Calculated properties

- Fe2Pd8In (space group C2/m): r2SCAN meta-GGA plasma frequency 4.23 eV, rms Fermi velocity 4.41 ×10⁵ m/s, resistivity times mean free path 15.5 ×10⁻¹⁶ Ω m², lowest plasma frequency 3.77 eV, highest plasma frequency 4.53 eV, resistivity times mean free path along best axis 14.8 ×10⁻¹⁶ Ω m²
- In$_4$Cu (space group I4/mmm): r2SCAN meta-GGA plasma frequency 7.40 eV, rms Fermi velocity 12.4 ×10⁵ m/s, resistivity times mean free path 11.5 ×10⁻¹⁶ Ω m², lowest plasma frequency 6.45 eV, highest plasma frequency 7.83 eV, resistivity times mean free path along best axis 10.3 ×10⁻¹⁶ Ω m²
- GaCoSc$_4$ (space group C2/c): r2SCAN meta-GGA plasma frequency 1.99 eV, rms Fermi velocity 2.16 ×10⁵ m/s, resistivity times mean free path 28.5 ×10⁻¹⁶ Ω m², lowest plasma frequency 1.82 eV, highest plasma frequency 2.23 eV, resistivity times mean free path along best axis 23.7 ×10⁻¹⁶ Ω m²
- SnHgSr (space group P6$_3$mc): r2SCAN meta-GGA plasma frequency 1.42 eV, rms Fermi velocity 5.46 ×10⁵ m/s, resistivity times mean free path 155 ×10⁻¹⁶ Ω m², lowest plasma frequency 1.10 eV, highest plasma frequency 1.56 eV, resistivity times mean free path along best axis 138 ×10⁻¹⁶ Ω m²
- Pt$_6$PdHf (space group P4/mmm): r2SCAN meta-GGA plasma frequency 5.22 eV, rms Fermi velocity 4.35 ×10⁵ m/s, resistivity times mean free path 8.83 ×10⁻¹⁶ Ω m², lowest plasma frequency 4.97 eV, highest plasma frequency 5.34 eV, resistivity times mean free path along best axis 8.65 ×10⁻¹⁶ Ω m²
- Cu$_8$Hf$_3$ (space group Pnma): r2SCAN meta-GGA plasma frequency 1.79 eV, rms Fermi velocity 1.75 ×10⁵ m/s, resistivity times mean free path 29.5 ×10⁻¹⁶ Ω m², lowest plasma frequency 1.72 eV, highest plasma frequency 1.84 eV, resistivity times mean free path along best axis 28.2 ×10⁻¹⁶ Ω m²
- ErAuPb (space group F-43m): r2SCAN meta-GGA plasma frequency 0.39 eV, rms Fermi velocity 2.30 ×10⁵ m/s, resistivity times mean free path 812 ×10⁻¹⁶ Ω m²
- PdY$_2$Si$_2$ (space group C2/m): r2SCAN meta-GGA plasma frequency 2.72 eV, rms Fermi velocity 3.85 ×10⁵ m/s, resistivity times mean free path 27.6 ×10⁻¹⁶ Ω m², lowest plasma frequency 2.12 eV, highest plasma frequency 3.01 eV, resistivity times mean free path along best axis 22.5 ×10⁻¹⁶ Ω m²
- AuCu$_3$La$_3$ (space group Imm2): r2SCAN meta-GGA plasma frequency 3.05 eV, rms Fermi velocity 3.42 ×10⁵ m/s, resistivity times mean free path 19.5 ×10⁻¹⁶ Ω m², lowest plasma frequency 2.73 eV, highest plasma frequency 3.52 eV, resistivity times mean free path along best axis 15.7 ×10⁻¹⁶ Ω m²
- Bi$_3$Pd$_{12}$V (space group P4/mmm): r2SCAN meta-GGA plasma frequency 2.69 eV, rms Fermi velocity 2.99 ×10⁵ m/s, resistivity times mean free path 23.1 ×10⁻¹⁶ Ω m², lowest plasma frequency 2.17 eV, highest plasma frequency 2.91 eV, resistivity times mean free path along best axis 20.3 ×10⁻¹⁶ Ω m²
- In$_5$Au$_2$Ti$_4$ (space group P2/m): r2SCAN meta-GGA plasma frequency 2.02 eV, rms Fermi velocity 2.65 ×10⁵ m/s, resistivity times mean free path 34.5 ×10⁻¹⁶ Ω m², lowest plasma frequency 1.41 eV, highest plasma frequency 2.78 eV, resistivity times mean free path along best axis 19.9 ×10⁻¹⁶ Ω m²
- Ru$_6$V$_3$Ta (space group P2$_1$/m): r2SCAN meta-GGA plasma frequency 2.62 eV, rms Fermi velocity 2.63 ×10⁵ m/s, resistivity times mean free path 22.7 ×10⁻¹⁶ Ω m², lowest plasma frequency 2.11 eV, highest plasma frequency 3.12 eV, resistivity times mean free path along best axis 17.1 ×10⁻¹⁶ Ω m²